With LDA, we obtain for Cu8RhNi [P2/m] (remark: doubtful: it includes the strain energy of another functional's geometry) a NiCu4–RhCu4 mixing energy (R-3m endmembers as reference) of -6.335 meV atom⁻¹.